First-principles data

At the r2SCAN+rVV10 level, the Bi (01-12)/1L SnS junction shows a unrelaxed work of separation of 0.413 J/m², a spacing of 3.21 Å, a work function of the contact of 4.06 eV and a change of vacuum level on adding the sheet of -0.00299 eV.
At the r2SCAN+rVV10 level, Pmmn Cu3Sn(001) on P6/mmm LaZn5(10-10) shows a work of separation of 2.73 J/m², a shortest distance across of 2.33 Å and a contact potential of 0.615 eV.